First-principles data

Q: What does HSE06@PBE give for Si₇Ge (#215)?
A: The calculated band gap is 0.96 eV.

Task: estimate the r2SCAN+SOC result for trisodium orthovanadate (#121) (on the lattice of Ag3VO4).
Answer: electron effective mass 2.61 m_e